First-principles data

amorphous HfO2 on amorphous InGa3Zn2O8, O atom (bonded to 1 H at 0.97 Å and 2 Ga at 1.83 to 1.99 Å; bonded to the added H; 3.1 Å into the amorphous InGa3Zn2O8 from the interface) at Sn on Ga's site with added H (charge +2; 2.3 Å into the amorphous InGa3Zn2O8 from the interface) in a stack by HSE06 ΔSCF (remark: atoms' shifts narrowly missed their lab check; one small model of the interface; includes a wider rearrangement of the stack; atoms move off their sites) → O 1s core-electron binding energy shift (ΔCEBE), zeroed at the interior average of the amorphous InGa3Zn2O8 film without the defect 1.40 eV